First-principles data

Mo (Im-3m), isolated 0.73 nm thick (111) slab, slab of 8 atomic layers, ordered Cl adlayer (5.8 atoms/nm²) on the top surface, 300 K, transport along [10-1] by RPBE on rescaled r2SCAN geometries (remark: not checked against measurements) -> ballistic conductance per width 5.72 G₀/nm, ballistic conductance per cross-sectional area 0.605 ×10¹⁵ S/m², ratio to the bulk's ballistic conductance per area 0.518, ratio to the bulk's conductivity (at the same constant relaxation time) 0.152, ratio to the clean film's ballistic conductance (along the same crystal direction) 0.803
a free-standing (010) film of 6 cation layers cut from monoclinic (P21/c) HfO2, with 2 HF taken up on each face per 26 Å² cell by HSE06 on r2SCAN+rVV10 geometries (remark: not checked against measurements) -> surface energy (mean of both faces, relative to the crystal and free HF at 0 K) -0.85 J/m², energy relative to the bulk monoclinic (P21/c) phase and free HF at 0 K -232.8 meV per cation, energy change from the bare film (per HF taken up, negative if favorable) -1.875 eV
amorphous Al$_2$O$_3$ with 7.2 OH/nm², bis(tert-butylimido)bis(dimethylamido)molybdenum adsorbed on a full inhibitor layer of ethanol (bound by EtOH + OH* → C2H5O* + H2O; 5.4 per nm²), less one molecule per cell,, slab cell with a surface area of 1.11 nm² by rev-vdW-DF2//r2SCAN+rVV10 (remark: not checked against measurements; crowded by its periodic images; one patch of a glass that a learned potential made; the slab has a lower form) -> molecular adsorption energy (negative if bound) -0.89 eV
pristine Cu$_2$O(111), ordered monolayer of the thiol C6H5F9S (R-SH → RS* + H*, R = 1H,1H,2H,2H-perfluorohexyl, H* on a surface anion), coverage 3.23 molecules nm⁻², 1 per surface cell by BEEF-vdW on rev-vdW-DF2 geometries (remark: this kind of calculation missed its lab check; such changes were mostly too negative; a non-stoichiometric surface may be more stable; includes a rearrangement of the surface) -> change in work function on coating (the step in the vacuum level, with no band bending) -0.52 eV
atomic H adsorbed on Ir(111) precovered with 1.9 (MeCp) per nm², 1.61 nm² cell by r2SCAN+rVV10//rev-vdW-DF2 (remark: the same calculation in rev-vdW-DF2 missed its lab check on clean surfaces) -> formation energy (against H2(g)) -0.55 eV
Si(001)-(2×1):H surface, apart from the reacting sites, reaction AsH2C(CH3)3(g) → AsHC(CH3)3* + H* (dissociative adsorption; AsHC(CH3)3 goes to the Si atom and H to the Ge atom) at the two atoms of one dimer (bare Si and bare Ge), lateral cell area of 2.36 nm² by rev-vdW-DF2//r2SCAN+rVV10 (remark: not checked against measurements) -> adsorption energy before reaction (negative if bound) -1.22 eV, reaction energy (from the separated reactants to the product) -2.06 eV
thermal ALD of IrAl on Al/Ir-terminated IrAl(110) from Ir(EtCp)(cod), then Al(CH3)2Cl, then H2, doses: 10 Pa for 2 s then 100 Pa for 10 s then 100 Pa for 10 s, with 5 s purges, cod: 1,5-cyclooctadiene by a mean-field microkinetic model on r2SCAN+rVV10//rev-vdW-DF2 (worse than guessing on published processes) (remark: this model missed its lab check; the model has no sink for the precursor's carbon, so any that stays limits growth; saturation is unsure, as dense layers rebuild the surface; no growth of IrAl, with solid C favoured; that may be false, as this functional puts deposition too far uphill; not yet steady) -> net Al growth per cycle (300 °C) 0.026 atoms/nm², net Ir growth per cycle (300 °C) 0.022 atoms/nm²
Cr–Fe pair (neutral atoms, isolated), lowest-energy electronic state found by scalar-relativistic r2SCAN -> energy of the next electron configuration found above the lowest (1 Å apart) 0.06 eV, energy of the next electron configuration found above the lowest (1.1 Å apart) 0.24 eV, energy of the next electron configuration found above the lowest (1.2 Å apart) 0.47 eV, energy of the next electron configuration found above the lowest (1.3 Å apart) 0.68 eV, energy of the next electron configuration found above the lowest (1.4 Å apart) 0.67 eV, energy of the next electron configuration found above the lowest (1.5 Å apart) 0.54 eV
free-standing (-111) slab of monoclinic (P21/c) ZrO$_2$ with 3 cation layers, in-plane lattice: relaxed, reference area: as cut, surfaces: bare by r2SCAN+rVV10 (remark: the same calculation in HSE06 missed its lab check; the k-mesh can miss a band edge) -> ionisation energy (from the bulk band edge, mean of both faces) 7.16 eV
low-density a-InGaZnO$_4$ (ρ = 5.24 g/cm³), 96 O atoms, undefected host, quenched structure no. 3 by r²SCAN (remark: not checked against measurements; a learned potential made the glass) -> standard deviation over atoms of the initial-state O 1s shift 0.45 eV, lowest initial-state O 1s binding-energy shift (relative to their mean) -1.18 eV, highest initial-state O 1s binding-energy shift (relative to their mean) 1.15 eV
formation of [SnF$_6$]²⁻ from [SnF$_5$(OH)]²⁻ and HF in aqueous solution with release of H$_2$O by r2SCAN-D4/SMD//B3LYP-D4 with 12 explicit outer waters (remark: not checked against measurements, and ωB97M-V/SMD's mean absolute error on binding constants is 1.8 log units) -> log10 of the equilibrium constant at 25 °C 1.4
gas-phase dissociation SiH(NMe2) → Si(NMe2) + H by ωB97M-V//ωB97X-D3(BJ) (remark: not checked against measurements) -> bond dissociation energy at 0 K 3.26 eV
Hf$_{0.5}$Zr$_{0.5}$O$_2$ (Pca2₁) doped with Ce at 25% of the cation sublattice, zero stress, single Hf$_{12}$Zr$_{12}$Ce$_8$O$_{64}$ SQS, homogeneous polarization switching via the tetragonal phase by HSE06 on r2SCAN+rVV10 geometries -> calculated band gap (at the transition state) 3.83 eV
amorphous SiO2 with 4.1 OH per nm², reaction [C5H7O2]* + MoF6 → F* + [C5H7O2]MoF5* at a full inhibitor layer of acetylacetone (enol) (bound by Hacac → C5H7O2* + H*; 0.7 per nm²), 1.45 nm² cell, gas at 10 Pa by transition-state theory on rev-vdW-DF2//r2SCAN+rVV10 (remark: not checked against measurements; a product has no bond to the surface, and might desorb; an unconfirmed saddle; one patch of a glass that a learned potential made; other bonds change too; the product can fall back, so it assumes a further step that takes 1 s; the slab has a lower form; with estimated vibrations) -> log10 of the net rate per site in s⁻¹, ignoring competing reactions (250 °C) -5.3, log10 of the net rate per site in s⁻¹, ignoring competing reactions (400 °C) -6.8, log10 of the net rate per site in s⁻¹, ignoring competing reactions (550 °C) -7.8
the aqueous cleavage of the Si-Si bond of Si(SiH3)(OH)2-SiH3 (a cluster model of silicon) by OH⁻, 3 further explicit waters, etchant at 1 mol/L, associative path by PBE0-D3(BJ)/SMD//B3LYP-D4 (remark: this method missed its lab check) -> Gibbs energy of the reactant complex relative to the separated reactants (25 °C) -14.4 kJ/mol, Gibbs energy of the first transition state relative to the separated reactants (Si-O forms, 25 °C) 39.0 kJ/mol, Gibbs energy of the first intermediate relative to the separated reactants (adduct, 25 °C) 13.8 kJ/mol, Gibbs energy of the second transition state relative to the separated reactants (Si-Si breaks, 25 °C) 14.7 kJ/mol, Gibbs energy of the second intermediate relative to the separated reactants (with the bond broken and a new group on the center, 25 °C) -20.2 kJ/mol, Gibbs energy of the third transition state relative to the separated reactants (H transfer, 25 °C) -11.0 kJ/mol
gas-phase ion-pair formation e⁻ + Nb(NtBu)H2 → NbH2⁻ + NtBu⁺ (rearranged) + e⁻ by CCSD(T)//ωB97X-D3(BJ) (remark: not checked against measurements; some of this molecule's thresholds have a large triples correction) -> thermochemical threshold energy at 0 K 11.15 eV
the reaction SiHCl* → SiCl* + H* on Si-terminated HfSi(210) (axes b < c < a) by harmonic transition-state theory on optB88-vdW//rev-vdW-DF2 (remark: the same calculation in rev-vdW-DF2 missed its lab check on barriers) -> log10 of the forward rate constant in s⁻¹ (200 °C) 8.7, log10 of the forward rate constant in s⁻¹ (300 °C) 9.5, log10 of the forward rate constant in s⁻¹ (400 °C) 10.0, log10 of the backward rate constant in s⁻¹ (300 °C, per site at unit coverages) 11.2
gaseous CoF, name: cobalt monofluoride by r2SCAN-D4//ωB97X-D3(BJ) (remark: not checked against measurements; a ground state's spin is unsure) -> vertical ionization energy 8.87 eV, adiabatic ionization energy 8.80 eV, vertical electron affinity 1.51 eV, adiabatic electron affinity 1.53 eV
the reaction Ta(CH2)(CH3)* → Ta(CH3)* + CH2* on Al-terminated Al3Ta(110) by optB88-vdW//rev-vdW-DF2 (remark: this method puts whole depositions too far uphill) -> reaction energy (each species adsorbed separately) 0.70 eV
interstitial O in amorphous Ga-Zn-O with an Ga/Zn atomic ratio of 1/5, site that at defect charge 0 hosts a peroxo group, with two O–Zn bonds of 1.93 and 2.08 Å from one O and two of 1.94 and 1.98 Å from the other by HSE (remark: a learned potential made the glass; not checked against measurements, and a related check on crystals missed; a single hole may be bound too weakly; one site in one model; a lower form of another sort isn't counted) -> transition level below conduction band (0/-1) 0.50 eV, transition level above valence band (0/-1) 2.02 eV
amorphous In-Ga oxide (In:Ga = 1:1), O atom (bonded to 1 In and 3 Ga at 1.86 to 2.17 Å), defect-free, quenched sample 2 by r2SCAN with semicore states (remark: such values missed their lab check; a learned potential made the glass) -> quadrupole coupling C_Q of ¹⁷O -3.49 MHz
H-covered Si(001)-2×1, with one Ga atom just under the site, reaction H* + H* → H2(g) (recombinative desorption) at neighbouring atoms of two dimers in one row (Si-H and Si-H), lateral cell area of 2.36 nm² by HSE06-D3(BJ)//r2SCAN+rVV10 (remark: not checked against measurements; its electronic state is in doubt) -> reaction energy (to the separated products) 1.33 eV, reaction energy (to the adsorbed products, before desorption) 1.25 eV
gas-phase dissociation ZrCl(NMe2)2⁻ → Zr(NMe2)2⁻ + Cl by ωB97M-V//ωB97X-D3(BJ) (remark: not checked against measurements) -> dissociation energy at 0 K 5.50 eV
free-standing monolayer 2H-MoSe2 by dielectric-dependent range-separated hybrid r2SCAN -> calculated band gap 2.44 eV